First-principles data

With r2SCAN+rVV10 shifted to the HSE06 gap, we obtain for Sn₂GeF₈ (C2/m, no. 12) a direct-transition absorption onset at α = 1 × 10⁴ cm⁻¹ of 5.03 eV, a computed E_onset − Eg of 0.11 eV, a direct-transition absorption onset at α = 10 × 10⁴ cm⁻¹ of 5.11 eV, a direct absorption coefficient at 589 nm of 0.00 per μm and an ideal solar cell efficiency for a 0.5 μm thick absorber with direct absorption only of 0.0 %.
With r2SCAN+rVV10 shifted to the HSE06 gap, we obtain for C₁₇H₁₅N₇O (P-1, no. 2) a direct-transition absorption onset at α = 1 × 10⁴ cm⁻¹ of 3.65 eV, a computed E_onset − Eg of 0.02 eV, a direct-transition absorption onset at α = 10 × 10⁴ cm⁻¹ of 3.65 eV, a direct absorption coefficient at 589 nm of 0.00 per μm and an ideal solar cell efficiency for a 0.5 μm thick absorber with direct absorption only of 0.7 %.
With r2SCAN+rVV10 shifted to the HSE06 gap, we obtain for C14H28Cu2O20 (P-1) a direct-transition absorption onset at α = 1 × 10⁴ cm⁻¹ of 3.41 eV, a computed E_onset − Eg of 0.10 eV, a direct-transition absorption onset at α = 10 × 10⁴ cm⁻¹ of 4.65 eV, a direct absorption coefficient at 589 nm of 0.00 per μm and an ideal solar cell efficiency for a 0.5 μm thick absorber with direct absorption only of 1.0 %.
With r2SCAN+rVV10 shifted to the HSE06 gap, we obtain for Mg₇SBr₁₂ (R-3, no. 148) a direct-transition absorption onset at α = 1 × 10⁴ cm⁻¹ of 5.17 eV, a computed E_onset − Eg of 0.05 eV, a direct-transition absorption onset at α = 10 × 10⁴ cm⁻¹ of 6.06 eV, a direct absorption coefficient at 589 nm of 0.00 per μm and an ideal solar cell efficiency for a 0.5 μm thick absorber with direct absorption only of 0.0 %.
With r2SCAN+rVV10 shifted to the HSE06 gap, we obtain for C₈H₁₆Cu₄I₄S₄ (P4/n, no. 85) a direct-transition absorption onset at α = 1 × 10⁴ cm⁻¹ of 3.11 eV, a computed E_onset − Eg of 0.48 eV, a direct-transition absorption onset at α = 10 × 10⁴ cm⁻¹ of 3.40 eV, a direct absorption coefficient at 589 nm of 0.00 per μm and an ideal solar cell efficiency for a 0.5 μm thick absorber with direct absorption only of 3.7 %.
Calculations on C₁₇H₁₂Cl₂N₂O₂Pb (P-1, no. 2) with r2SCAN+rVV10 shifted to the HSE06 gap yield a direct-transition absorption onset at α = 1 × 10⁴ cm⁻¹ of 3.96 eV, a computed E_onset − Eg of 0.43 eV, a direct-transition absorption onset at α = 10 × 10⁴ cm⁻¹ of 4.18 eV, a direct absorption coefficient at 589 nm of 0.00 per μm and an ideal solar cell efficiency for a 0.5 μm thick absorber with direct absorption only of 0.4 %.
With r2SCAN shifted to the HSE06 gap, we obtain for Rb₆Te₂O₉ (C2/c, no. 15) a direct-transition absorption onset at α = 1 × 10⁴ cm⁻¹ of 3.54 eV, a computed E_onset − Eg of 0.77 eV, a direct-transition absorption onset at α = 10 × 10⁴ cm⁻¹ of 5.55 eV, a direct absorption coefficient at 589 nm of 0.00 per μm and an ideal solar cell efficiency for a 0.5 μm thick absorber with direct absorption only of 1.1 %.
With r2SCAN+rVV10 shifted to the HSE06 gap, we obtain for CAs₂O₅ (P1, no. 1) a direct-transition absorption onset at α = 1 × 10⁴ cm⁻¹ of 5.44 eV, a computed E_onset − Eg of 0.07 eV, a direct-transition absorption onset at α = 10 × 10⁴ cm⁻¹ of 6.06 eV, a direct absorption coefficient at 589 nm of 0.00 per μm and an ideal solar cell efficiency for a 0.5 μm thick absorber with direct absorption only of 0.0 %.
With r2SCAN shifted to the HSE06 gap, we obtain for Rb4Y3InO8 (R-3m) a direct-transition absorption onset at α = 1 × 10⁴ cm⁻¹ of 4.50 eV, a computed E_onset − Eg of 0.19 eV, a direct-transition absorption onset at α = 10 × 10⁴ cm⁻¹ of 5.42 eV, a direct absorption coefficient at 589 nm of 0.00 per μm and an ideal solar cell efficiency for a 0.5 μm thick absorber with direct absorption only of 0.0 %.
Calculations on C₄H₆B₁₂Cs₂I₁₂N₂ (C2/m, no. 12) with r2SCAN+rVV10 shifted to the HSE06 gap yield a direct-transition absorption onset at α = 1 × 10⁴ cm⁻¹ of 3.47 eV, a computed E_onset − Eg of 0.66 eV, a direct-transition absorption onset at α = 10 × 10⁴ cm⁻¹ of 5.56 eV, a direct absorption coefficient at 589 nm of 0.00 per μm and an ideal solar cell efficiency for a 0.5 μm thick absorber with direct absorption only of 1.7 %.
Calculations on BiMgIO₆ (P312, no. 149) with r2SCAN shifted to the HSE06 gap yield a direct-transition absorption onset at α = 1 × 10⁴ cm⁻¹ of 3.11 eV, a computed E_onset − Eg of 0.08 eV, a direct-transition absorption onset at α = 10 × 10⁴ cm⁻¹ of 3.73 eV, a direct absorption coefficient at 589 nm of 0.00 per μm and an ideal solar cell efficiency for a 0.5 μm thick absorber with direct absorption only of 3.2 %.
Calculations on KEu(SO4)2·H2O (P21/c) with r2SCAN shifted to the HSE06 gap yield a direct-transition absorption onset at α = 1 × 10⁴ cm⁻¹ of 2.94 eV, a computed E_onset − Eg of 0.01 eV, a direct-transition absorption onset at α = 10 × 10⁴ cm⁻¹ of 3.03 eV, a direct absorption coefficient at 589 nm of 0.00 per μm and an ideal solar cell efficiency for a 0.5 μm thick absorber with direct absorption only of 5.3 %.
Calculations on CoP4O12 (P-1) with r2SCAN+U shifted to the HSE06 gap yield a direct-transition absorption onset at α = 1 × 10⁴ cm⁻¹ of 2.99 eV, a computed E_onset − Eg of 0.06 eV, a direct-transition absorption onset at α = 10 × 10⁴ cm⁻¹ of 3.09 eV, a direct absorption coefficient at 589 nm of 0.00 per μm and an ideal solar cell efficiency for a 0.5 μm thick absorber with direct absorption only of 4.6 %.
With r2SCAN+U shifted to the HSE06 gap, we obtain for VF₃ (C2/c, no. 15) a direct-transition absorption onset at α = 1 × 10⁴ cm⁻¹ of 3.41 eV, a computed E_onset − Eg of 0.21 eV, a direct-transition absorption onset at α = 10 × 10⁴ cm⁻¹ of 3.45 eV, a direct absorption coefficient at 589 nm of 0.00 per μm and an ideal solar cell efficiency for a 0.5 μm thick absorber with direct absorption only of 1.6 %.
Calculations on LiBaScBr6 (P-31c) with r2SCAN+rVV10 shifted to the HSE06 gap yield a direct-transition absorption onset at α = 1 × 10⁴ cm⁻¹ of 4.75 eV, a computed E_onset − Eg of 0.01 eV, a direct-transition absorption onset at α = 10 × 10⁴ cm⁻¹ of 4.81 eV, a direct absorption coefficient at 589 nm of 0.00 per μm and an ideal solar cell efficiency for a 0.5 μm thick absorber with direct absorption only of 0.0 %.
Calculations on Bi(N3)3 (P-1) with r2SCAN+rVV10 shifted to the HSE06 gap yield a direct-transition absorption onset at α = 1 × 10⁴ cm⁻¹ of 3.29 eV, a computed E_onset − Eg of 0.30 eV, a direct-transition absorption onset at α = 10 × 10⁴ cm⁻¹ of 3.78 eV, a direct absorption coefficient at 589 nm of 0.00 per μm and an ideal solar cell efficiency for a 0.5 μm thick absorber with direct absorption only of 2.4 %.
Calculations on NiCrO₄ (Cmcm, no. 63) with r2SCAN+U shifted to the HSE06 gap yield a direct-transition absorption onset at α = 1 × 10⁴ cm⁻¹ of 3.20 eV, a computed E_onset − Eg of 0.04 eV, a direct-transition absorption onset at α = 10 × 10⁴ cm⁻¹ of 3.56 eV, a direct absorption coefficient at 589 nm of 0.00 per μm and an ideal solar cell efficiency for a 0.5 μm thick absorber with direct absorption only of 2.8 %.
Calculations on 54R-ZnS (R3m) with r2SCAN shifted to the HSE06 gap yield a direct-transition absorption onset at α = 1 × 10⁴ cm⁻¹ of 3.41 eV, a computed E_onset − Eg of 0.02 eV, a direct-transition absorption onset at α = 10 × 10⁴ cm⁻¹ of 4.57 eV, a direct absorption coefficient at 589 nm of 0.00 per μm and an ideal solar cell efficiency for a 0.5 μm thick absorber with direct absorption only of 1.6 %.
Calculations on TmCrTeO₆ (P-31c, no. 163) with r2SCAN+U shifted to the HSE06 gap (remark: 4f levels left out) yield a direct-transition absorption onset at α = 1 × 10⁴ cm⁻¹ of 4.83 eV, a computed E_onset − Eg of 0.35 eV, a direct-transition absorption onset at α = 10 × 10⁴ cm⁻¹ of 4.99 eV, a direct absorption coefficient at 589 nm of 0.00 per μm and an ideal solar cell efficiency for a 0.5 μm thick absorber with direct absorption only of 0.0 %.
With r2SCAN shifted to the HSE06 gap, we obtain for K₂CaCr₂O₈·2H₂O (P-1, no. 2) a direct-transition absorption onset at α = 1 × 10⁴ cm⁻¹ of 4.55 eV, a computed E_onset − Eg of 0.05 eV, a direct-transition absorption onset at α = 10 × 10⁴ cm⁻¹ of 4.61 eV, a direct absorption coefficient at 589 nm of 0.00 per μm and an ideal solar cell efficiency for a 0.5 μm thick absorber with direct absorption only of 0.0 %.
With r2SCAN+rVV10 shifted to the HSE06 gap, we obtain for C11H10N4O (Aea2) a direct-transition absorption onset at α = 1 × 10⁴ cm⁻¹ of 4.17 eV, a computed E_onset − Eg of 0.02 eV, a direct-transition absorption onset at α = 10 × 10⁴ cm⁻¹ of 4.22 eV, a direct absorption coefficient at 589 nm of 0.00 per μm and an ideal solar cell efficiency for a 0.5 μm thick absorber with direct absorption only of 0.0 %.
With r2SCAN+rVV10 shifted to the HSE06 gap, we obtain for SbOCl (C2/m, no. 12) a direct-transition absorption onset at α = 1 × 10⁴ cm⁻¹ of 4.02 eV, a computed E_onset − Eg of 0.08 eV, a direct-transition absorption onset at α = 10 × 10⁴ cm⁻¹ of 4.45 eV, a direct absorption coefficient at 589 nm of 0.00 per μm and an ideal solar cell efficiency for a 0.5 μm thick absorber with direct absorption only of 0.0 %.
Calculations on Na₃MnF₇ (Cm, no. 8) with r2SCAN+U shifted to the HSE06 gap yield a direct-transition absorption onset at α = 1 × 10⁴ cm⁻¹ of 3.50 eV, a computed E_onset − Eg of 0.08 eV, a direct-transition absorption onset at α = 10 × 10⁴ cm⁻¹ of 6.20 eV, a direct absorption coefficient at 589 nm of 0.00 per μm and an ideal solar cell efficiency for a 0.5 μm thick absorber with direct absorption only of 0.9 %.
Calculations on SnO(SeO₃) (Ima2, no. 46) with r2SCAN shifted to the HSE06 gap yield a direct-transition absorption onset at α = 1 × 10⁴ cm⁻¹ of 5.06 eV, a computed E_onset − Eg of 1.32 eV, a direct-transition absorption onset at α = 10 × 10⁴ cm⁻¹ of 5.35 eV, a direct absorption coefficient at 589 nm of 0.00 per μm and an ideal solar cell efficiency for a 0.5 μm thick absorber with direct absorption only of 0.0 %.
Calculations on CH₃NH₃SnCl₃ (Pm, no. 6) with r2SCAN+rVV10 shifted to the HSE06 gap yield a direct-transition absorption onset at α = 1 × 10⁴ cm⁻¹ of 2.79 eV, a computed E_onset − Eg of 0.02 eV, a direct-transition absorption onset at α = 10 × 10⁴ cm⁻¹ of 3.19 eV, a direct absorption coefficient at 589 nm of 0.00 per μm and an ideal solar cell efficiency for a 0.5 μm thick absorber with direct absorption only of 7.1 %.
Calculations on GeBr₂ (Cmce, no. 64) with r2SCAN+rVV10 shifted to the HSE06 gap yield a direct-transition absorption onset at α = 1 × 10⁴ cm⁻¹ of 3.16 eV, a computed E_onset − Eg of 0.31 eV, a direct-transition absorption onset at α = 10 × 10⁴ cm⁻¹ of 3.69 eV, a direct absorption coefficient at 589 nm of 0.00 per μm and an ideal solar cell efficiency for a 0.5 μm thick absorber with direct absorption only of 3.2 %.
Calculations on Sr2PuO5 (C2/c) with r2SCAN shifted to the HSE06 gap yield a direct-transition absorption onset at α = 1 × 10⁴ cm⁻¹ of 3.07 eV, a computed E_onset − Eg of 0.29 eV, a direct-transition absorption onset at α = 10 × 10⁴ cm⁻¹ of 4.18 eV, a direct absorption coefficient at 589 nm of 0.00 per μm and an ideal solar cell efficiency for a 0.5 μm thick absorber with direct absorption only of 3.7 %.
Calculations on CsSmMgCl6 (P312) with r2SCAN+rVV10 shifted to the HSE06 gap (remark: 4f levels left out) yield a direct-transition absorption onset at α = 1 × 10⁴ cm⁻¹ of 6.58 eV, a computed E_onset − Eg of 0.06 eV, a direct-transition absorption onset at α = 10 × 10⁴ cm⁻¹ of 6.69 eV, a direct absorption coefficient at 589 nm of 0.00 per μm and an ideal solar cell efficiency for a 0.5 μm thick absorber with direct absorption only of 0.0 %.
With r2SCAN+rVV10 shifted to the HSE06 gap, we obtain for C₁₅H₁₀F₂O (P-1, no. 2) a direct-transition absorption onset at α = 1 × 10⁴ cm⁻¹ of 3.29 eV, a computed E_onset − Eg of 0.48 eV, a direct-transition absorption onset at α = 10 × 10⁴ cm⁻¹ of 3.35 eV, a direct absorption coefficient at 589 nm of 0.00 per μm and an ideal solar cell efficiency for a 0.5 μm thick absorber with direct absorption only of 2.7 %.
Calculations on VF₄ (Pmna, no. 53) with r2SCAN+U+rVV10 shifted to the HSE06 gap yield a direct-transition absorption onset at α = 1 × 10⁴ cm⁻¹ of 4.04 eV, a computed E_onset − Eg of 0.06 eV, a direct-transition absorption onset at α = 10 × 10⁴ cm⁻¹ of 4.86 eV, a direct absorption coefficient at 589 nm of 0.00 per μm and an ideal solar cell efficiency for a 0.5 μm thick absorber with direct absorption only of 0.0 %.
Calculations on Na₃Li₃Mn₂(CO₃)₂(PO₄)₂ (P1, no. 1) with r2SCAN+U shifted to the HSE06 gap yield a direct-transition absorption onset at α = 1 × 10⁴ cm⁻¹ of 6.12 eV, a computed E_onset − Eg of 0.96 eV, a direct-transition absorption onset at α = 10 × 10⁴ cm⁻¹ of 7.81 eV, a direct absorption coefficient at 589 nm of 0.00 per μm and an ideal solar cell efficiency for a 0.5 μm thick absorber with direct absorption only of 0.0 %.
Calculations on C₁₁H₂₄N₂O₄ (P1, no. 1) with r2SCAN+rVV10 shifted to the HSE06 gap yield a direct-transition absorption onset at α = 1 × 10⁴ cm⁻¹ of 6.95 eV, a computed E_onset − Eg of 0.09 eV, a direct-transition absorption onset at α = 10 × 10⁴ cm⁻¹ of 7.59 eV, a direct absorption coefficient at 589 nm of 0.00 per μm and an ideal solar cell efficiency for a 0.5 μm thick absorber with direct absorption only of 0.0 %.